Simulation summary

Within transition-state theory on r²SCAN+rVV10 (no better than guessing on published processes), the initial uptake of MoCl5 after the inhibitor pentanenitrile (100 Pa; a full layer wherever it stays) on bare W(110) versus amorphous SiO2 with 4.1 OH per nm² (precursor at 10 Pa) (remark: this method missed its lab check on sticking probabilities; first steps on ideal surfaces, not a film's selectivity; one patch of a glass that a learned potential made; the slab has a lower form; this approach missed its lab check on selectivity; uptake on SiO2 may be too low; uptake on W(110) is rough) is found to have a base-10 logarithm of the uptake rate on W(110) relative to SiO₂ at 250 °C of 1.0.